First-principles data

amorphous Si oxynitride with 13% N by r²SCAN with HSE06's shift (remark: a learned potential made the glass) => computed Tauc gap 6.22 eV, n (λ = 633 nm) 1.548
NiPtP amorphous alloy (atomic ratio Ni:Pt:P = 44:31:25) by DFT (r2SCAN) (remark: a learned potential made the glass) => mass density (ρ) 12.14 g/cm^3, mean coordination number 11.0, mean bond length 2.551 Å, formation energy relative to the pure elements -0.330 eV per atom
amorphous Sb25Ge5Se70 by r²SCAN+rVV10 (remark: a learned potential made the glass) => mass density (ρ) 4.905 g/cm^3, Young's modulus (Y) 18.5 GPa, mean bond length 2.557 Å, formation energy relative to the pure elements -0.121 eV per atom
a-SiSeS (atomic ratio Si:Se:S = 15:50:35) by DFT (r2SCAN) (remark: a learned potential made the glass) => low-frequency dielectric constant 5.53
a-GeTeSe (atomic ratio Ge:Te:Se = 37:26:37) by r²SCAN+rVV10 (remark: a learned potential made the glass) => mass density (ρ) 4.820 g/cm^3, Young's modulus (Y) 22.9 GPa, mean coordination number 2.73, mean bond length 2.501 Å, formation energy relative to the pure elements -0.0893 eV per atom
a-Al23.5Si11.9Ti1.9O62.8 by DFT (r2SCAN) (remark: a learned potential made the glass) => low-frequency dielectric constant 6.76
a-Si18.5La8.5Ti6Ca2.5O64.4 by r²SCAN with HSE06's shift (remark: a learned potential made the glass) => computed Tauc gap 4.72 eV, n (λ = 633 nm) 1.780
amorphous Si83C12N5 at 2.417 g/cm³ by r²SCAN+rVV10 (remark: a learned potential made the glass) => Young's modulus (Y) 137 GPa, mean bond length 2.214 Å, formation energy relative to the pure elements 0.169 eV per atom, P -2.4 GPa
a-Ti26.8Pb5.4Bi3.6O64.3 by r²SCAN with HSE06's shift (remark: a learned potential made the glass) => computed Tauc gap 3.70 eV, n (λ = 633 nm) 2.414
amorphous Si oxynitride with 68% N by DFT (r2SCAN) (remark: a learned potential made the glass) => low-frequency dielectric constant 6.85
a-GeTeSe (atomic ratio Ge:Te:Se = 40:5:55) by r²SCAN+rVV10 (remark: a learned potential made the glass) => mass density (ρ) 4.533 g/cm^3, Young's modulus (Y) 21.9 GPa, mean coordination number 2.76, mean bond length 2.429 Å, formation energy relative to the pure elements -0.159 eV per atom
amorphous C90B5N5 at 3.162 g/cm³ by r²SCAN with HSE06's shift (remark: a learned potential made the glass; this method failed a lab check: refractive index) => n (λ = 633 nm) 2.948
a-Nb20.6Ti9.3O70.1 by DFT (r2SCAN) (remark: a learned potential made the glass) => low-frequency dielectric constant 26.6
amorphous Si40B36Al24 oxynitride with 50% N by r²SCAN with HSE06's shift (remark: a learned potential made the glass) => computed Tauc gap 5.24 eV, n (λ = 633 nm) 1.752
a-Ge29.6Pb5.6O64.8 by r²SCAN with HSE06's shift (remark: a learned potential made the glass) => computed Tauc gap 4.34 eV, n (λ = 633 nm) 1.797
a-La17.4Ta8.4Hf7.3Zr1.7O65.2 by r²SCAN with HSE06's shift (remark: a learned potential made the glass) => computed Tauc gap 5.25 eV, n (λ = 633 nm) 2.052
a-Zn31.5In14.8O53.7 by r²SCAN+rVV10 (remark: a learned potential made the glass) => mass density (ρ) 6.110 g/cm^3, Young's modulus (Y) 96.4 GPa, average cation coordination 4.59, mean bond length 2.052 Å, formation energy relative to the pure elements -1.61 eV per atom
a-GeSbTeSe (atomic ratio Ge:Sb:Te:Se = 27:15:29:29) by r²SCAN+rVV10 (remark: a learned potential made the glass) => mass density (ρ) 5.243 g/cm^3, Young's modulus (Y) 23.2 GPa, mean coordination number 2.75, mean bond length 2.628 Å, formation energy relative to the pure elements -0.0745 eV per atom
a-AsSe9 by r²SCAN with HSE06's shift (remark: a learned potential made the glass) => n (λ = 1550 nm) 2.677
a-AgGeSbSe (atomic ratio Ag:Ge:Sb:Se = 10:12:18:60) by r²SCAN with HSE06's shift (remark: a learned potential made the glass) => n (λ = 1550 nm) 3.016
a-Ti22.1Bi13.5O64.4 by r²SCAN with HSE06's shift (remark: a learned potential made the glass) => computed Tauc gap 3.73 eV, n (λ = 633 nm) 2.424
a-SbTeSe (atomic ratio Sb:Te:Se = 6:34:60) by r²SCAN with HSE06's shift (remark: a learned potential made the glass) => n (λ = 1550 nm) 4.017
amorphous Ge35S39Se26 by r²SCAN with HSE06's shift (remark: a learned potential made the glass; this method failed a lab check: Tauc gap, between like materials) => computed Tauc gap 1.80 eV
FeCoB amorphous alloy (atomic ratio Fe:Co:B = 54:22:24) by DFT (r2SCAN) (remark: a learned potential made the glass) => mass density (ρ) 7.555 g/cm^3, mean coordination number 12.2, mean bond length 2.430 Å, formation energy relative to the pure elements -0.0132 eV per atom